First-principles data

1. the aqueous cleavage of the Sn-O bond of Sn(CH3)(OH)2-OSn(OH)2CH3 (a cluster model of a tin-oxo resist) by acid hydrolysis with H3O⁺, 3 further explicit waters, etchant at 1 mol/L, hydrolysis: PBE0-D3(BJ)/SMD//B3LYP-D4 (remark: this method missed its lab check; includes the metal's uptake of water; the metal may hold too few waters; forms with a further bridge, which can be much lower, were left out) Gibbs energy of the reactant complex relative to the separated reactants (25 °C) -27.7 kJ/mol, Gibbs energy of the product complex relative to the separated reactants (25 °C) -14.5 kJ/mol
2. La,Si-codoped t-ZrO₂ (P42/nmc) with 6.25% La and 3.12% Si on the cation sublattice and 1.56% of O sites vacant for charge compensation, zero external stress, random alloy modelled by one Zr₂₉La₂SiO₆₃ SQS: DFT (PBEsol) (remark: not checked against measurements) theoretical band gap (counting any defect levels) 4.0 eV
3. gas-phase dissociation SiMe2(NCO) → SiMe2 + NCO: CCSD(T)//ωB97X-D3(BJ) (remark: not checked against measurements) bond dissociation energy at 0 K 4.05 eV
4. the reaction HCO* → CO* + H* on Ir(111): rev-vdW-DF2 C-H distance in the transition state (breaking bond) 1.18 Å, magnitude of the transition state's imaginary frequency (rigid slab) 147 cm-1, net Bader charge on the adsorbate in the transition state -0.12 e, zero-point correction to the forward barrier -0.09 eV
5. pristine Cu(111) after an uptake of 4.6 Cl atoms nm⁻², recoil ejection of Cl from the surface, outward normal impulse on an outermost chlorine atom bound to the surface via 3 copper neighbors, recoil energy 3.74 eV, one trajectory in a 0.66 nm² simulation cell at 0 K: r2SCAN molecular dynamics greatest force pulling the Cl back 1.84 eV/Å, rise of the Cl at the greatest force 0.76 Å, angle of its flight from the normal (as the Cl comes clear) 1 degrees, kinetic energy of its lateral motion (as the Cl comes clear) 0.00 eV, kinetic energy of the slab (as the Cl comes clear) 0.07 eV, largest displacement in the slab (as the Cl comes clear) 0.14 Å
6. a free-standing (001) film of 8 cation layers cut from polar orthorhombic (Pca21) ZrO2, polar axis c, in-plane lattice relaxed, with areas as cut, bare, faces named by its polarization as cut: r2SCAN+rVV10 (remark: not checked against measurements; the film left that phase as it relaxed, and what it became depends on the search) spacing between cation layers 7 and 8 (counted from the polarization's positive face) 2.628 Å
7. gas-phase dissociation TaF5(thf)⁻ → TaF4(thf)⁻ (as loosely held pieces) + F, thf: tetrahydrofuran: ωB97M-V//ωB97X-D3(BJ) (remark: not checked against measurements) dissociation energy at 0 K 5.45 eV
8. the transition state of the gas-phase ligand exchange MoCl5 + SiH2I2 → MoCl4I + SiH2ClI, doublet path: ωB97X-D3(BJ) Si-Cl distance (forming bond) 2.29 Å, Si-Cl Mayer bond order (forming bond) 0.71
9. Si-terminated NiSi₂(111) surface with one Si atom at 1.4 Å depth replaced by Zn: RPBE on rescaled rev-vdW-DF2 geometries (remark: the same calculation in rev-vdW-DF2 missed its lab check on pure metals) substitution energy (Zn taken from solid Zn, Si returned to solid Si) 0.19 eV, segregation energy (from the like site 4.6 Å deep, negative if this site is favored) 0.43 eV
10. bcc Mo(110) / 3.5 O atoms per nm² / bcc W(110) junction, lowest layer listed first, strain within 0.3%, close-packed rows parallel: DFT (PBEsol) (remark: the same calculation in r2SCAN missed its lab check; an idealized interface) work of separation (at the weakest cut) 4.89 J/m²
11. S⁺ + Ba + 2e⁻ channel in the electron ionization of gas-phase BaS: ωB97M-V//ωB97X-D3(BJ) (remark: not checked against measurements) thermochemical threshold energy at 0 K 14.69 eV
12. ZnTe (zinc telluride) [F4̄3m], 90° Shockley partial dislocation, slip vector 1/6⟨112⟩ on (111), dislocation line ∥ ⟨110⟩, minimum-energy core of those found, 20 Å between the two cores of the dipole: r2SCAN meta-GGA (remark: not checked against measurements) lowest change in an atom's Voronoi volume from the bulk (at the Zn core) -5.9 %, highest change in an atom's Voronoi volume from the bulk (at the Zn core) 9.7 %
13. a-In-Zn-O (cation ratio In:Zn = 1:1), In atom (bonded to 6 O; 2.47 Å from the defect) at interstitial H (charge -1; as a hydroxyl; nearest metals Zn at 2.3 Å, In at 2.5 Å, In at 2.6 Å, In at 2.8 Å and In at 2.8 Å): r2SCAN meta-GGA (remark: such values missed their lab check, which had only other elements; a learned potential made the glass; metals trap two of the electrons, and in HSE06 such forms are almost never as stable as charge +1; includes a lasting rearrangement of the glass; the sign means little, as η is near 1) quadrupole coupling C_Q of ¹¹⁵In 156 MHz, field-gradient asymmetry η 0.93
14. a-In-Zn-O (cation ratio In:Zn = 2:1), In atom (bonded to 6 O; 3.86 Å from the defect) at an O vacancy holding one H (charge +1; as H on metal; the missing O was bonded to 3 In; nearest metals In at 2.0 Å, In at 2.1 Å, In at 2.8 Å, In at 3.3 Å and In at 3.7 Å): r2SCAN meta-GGA (remark: not checked against measurements; a learned potential made the glass; without the cell's charged background, about 0.2 eV higher per unit of positive charge; with the core hole its sign may differ) initial-state In 1s binding-energy shift (relative to its element's mean in the defect-free film) -0.06 eV, initial-state In 1s binding-energy shift (relative to the same atom without the defect) 0.11 eV
15. the reaction Mo(C6H6)2* → Mo(C6H6)* + C6H6* on Mo(110) precovered with 11.4 H per nm², 1.75 nm² cell: rev-vdW-DF2 (remark: DFT didn't follow the whole path) Mo-C distance in the transition state (breaking bond) 2.19 Å, magnitude of the transition state's imaginary frequency (rigid slab) 41 cm-1, net Bader charge on the adsorbate in the transition state -0.63 e, zero-point correction to the forward barrier -0.03 eV
16. a-Si₂N₂O with NH₂, OH and NH surface densities of 1.7, 3.4 and 3.4 nm⁻², reaction N-H* + RuO4 → N-RuO3(OH)*, 1.18 nm² periodic slab model: r2SCAN+rVV10 (remark: this method missed its lab check on barriers; an electron probably moves on adsorption; its edge-sharing tetrahedra may be unusually reactive; one patch of a glass that a learned potential made; the slab has a lower form) activation barrier (from the adsorbed state) 1.36 eV
17. CaMgSi₂O₆ in the amorphous state, reaction Si-O + H2O → Si-OH + H-O of one molecule with one Si-O bond, on average for 3 bonds taken as representative: r2SCAN+rVV10 (remark: barely checked against measurements; a learned potential made the glass; probably about 0.2 eV too low, to judge by coupled cluster on molecules; the search is unsure in glasses with a metal; at some sites the attacked bond doesn't fully break; includes the molecule's move from another atom, where it may react more easily; at some sites a higher saddle may lie on the way) activation barrier (from the molecule's lowest state beside the bond) 1.30 eV
18. atomic C adsorbed on N/Ti-terminated TiN(100): rev-vdW-DF2 net Bader charge on the adsorbate -0.16 e, work function change on adsorption (one adsorbate per 1.07 nm²) 0.51 eV, highest harmonic wavenumber of the adsorbate 963 cm-1
19. HfO2 [Pca21], W migration by the vacancy mechanism, path: the lowest for long-range travel along one line, on Hf's site, paired with a vacancy of Hf, charge -2: DFT (PBEsol) (remark: a rival form or path lies close; not checked against measurements) migration volume (positive if pressure raises the barrier) 0.3 Å³, slope of the migration barrier with tensile biaxial strain in the (001) plane 132 meV/%, slope of the migration barrier with tensile strain under uniaxial stress along [100] -40 meV/%
20. CHC adsorbate layer on the mixed Ni–Si termination of NiSi(010) (axis convention b < a < c), periodic surface cell of 1.16 square nanometres: r2SCAN+rVV10//rev-vdW-DF2 (remark: not checked against measurements; the surface itself rearranges; at best metastable in rev-vdW-DF2) mean formation energy per adsorbate (11.3 per nm², against CH4(g) and H2(g)) 3.95 eV
21. single Na atom on free-standing monolayer 1H-WSe₂ with a V_WSe3 vacancy complex (one W and three neighbouring Se, cut from the upper face), transition-state structure for through-plane migration across the sheet: r2SCAN+rVV10 height above the sheet's mid-plane -0.57 Å, Bader charge of Na 0.81 e, Hirshfeld moment of Na 0.01 μB, net spin moment 1 μB, shortest Na-Se distance 2.63 Å, shortest Na-W distance 3.17 Å
22. AlCl₃ on GaN(101̄0) with NH₂ on all top Ga sites and H on all top N sites, one per site, adsorbed as the whole molecule, 1.01 per square nanometre: ωB97M-V//r2SCAN+rVV10 (remark: not checked against measurements; counts from the monomer, though the vapour can be largely dimers) adsorption energy (negative if bound) -2.84 eV
23. low-k organosilicate glass (SiCOH) with a 1:3 CH3:Si ratio (Si₃₀C₁₀O₅₅H₃₀ supercell), one H2 molecule: r2SCAN on r2SCAN+rVV10 geometries (remark: not checked against measurements; the glass is a bond-switching model) solution energy at the lowest site (from the free gas, negative if bound, median over 5 cells) -0.04 eV
24. amorphous Al₂O₃/amorphous In₃GaZn₂O₈ heterostructure, added N atom (bonded to 1 O at 1.54 Å and 3 Al at 1.87 to 2.01 Å; 5.2 Å into the amorphous Al2O3 from the interface) at an O vacancy with added N (charge +1; 5.2 Å into the amorphous Al2O3 from the interface) in a stack: HSE06 ΔSCF (remark: atoms' shifts narrowly missed their lab check; one small model of the interface; includes a wider rearrangement of the stack) core-level N 1s binding energy (from the valence band maximum of amorphous In3GaZn2O8, calibrated to one measured line) 396.70 eV